Compound, Space group, Case, Functional, Calculated lowest direct band-gap energy E_dir [eV]
MnZrO3, R-3, on the lattice of MnTiO3, r2SCAN, 2.071